First-principles data

We ran PBEsol on substitutional silicon on the platinum site in Cu3Au-type Ni3Pt (1-in-8 replacement) and found that its D(E) averaged from about 0.4 eV below to about 0.4 eV above EF is 1.495 states/eV per atom, its spin polarization around the Fermi energy is -45.26 %, its total spin moment ms of the cell is 15.66 μ_B and its maximum atom-resolved spin moment is 0.623 μ_B.
When monoclinic BiBrCaSeTe (C2/m, #12) is calculated with r2SCAN, the mean separation ⟨d⟩ between selenium and its 4 closest neighbors is 2.975 Å and the mean separation ⟨d⟩ between tellurium and its 4 closest neighbors is 3.093 Å.
We ran PBEsol on the (010) surface of RbTlCdSe2 (C2/m) (8.8 Å film) and found that its average distance from each atom to its closest neighbor is 2.806 Å, its film thickness (nucleus to nucleus) is 7.007 Å and its separation of the closest pair of atoms is 2.527 Å.
When substitutional aluminum on the antimony site (site 1 of 2) in tetragonal BiCa8Sb5 (I-4, #82) (1-in-10 replacement) is calculated with HSE06, the D(E) averaged from about 0.4 eV below to about 0.4 eV above EF is 0.196 states/eV per atom.
We ran r2SCAN on orthorhombic Ge8Sc3Y (C222, #21) and found that its density ρ is 5.525 g/cm³, its average distance from each atom to its closest neighbor is 2.654 Å, its lattice parameter along the a axis is 5.376 Å, its unit-cell edge length b is 16.73 Å, its c-axis length is 5.378 Å and its mean separation ⟨d⟩ between yttrium and its 12 closest neighbors is 3.156 Å.
We ran LDA on substitutional arsenic on the bismuth site in hexagonal BiC3Ti4 (P6_3/mmc, #194) (with 25% arsenic) and found that its D(E) averaged from about 0.4 eV below to about 0.4 eV above EF is 0.454 states/eV per atom.
When rhombohedral LaO6Sc3 (R3, #146) is calculated with HSE06, the calculated bandgap energy is 6.06 eV.
We ran evGW0@r2SCAN on substitutional silver on the aluminum site in rhombohedral AlBiO3 (R3c, #161) (1-in-8 replacement) and found that its calculated ε(lowest unoccupied) − ε(highest occupied) is 2.371 eV.
We ran N12 on Y2MnZrS6 (R3) and found that its maximum atom-resolved spin moment is 4.213 μ_B.
When the (010) surface of Cd4HgSe2Te3 (R3m) (4.5 Å film) is calculated with SG4, the electron affinity is 3.48 eV.
When the cubic Te(110) surface (Pm-3m, #221) (film thickness 8.9 Å) is calculated with WC, the D(E) averaged from about 0.2 eV below to about 0.2 eV above EF is 0.759 states/eV per atom.
When the (10-10) surface of CaC6 (R-3m) (6.2 Å film) is calculated with PBEsol (remark: doubtful), the D(E) averaged from about 0.2 eV below to about 0.2 eV above EF is 0.266 states/eV per atom.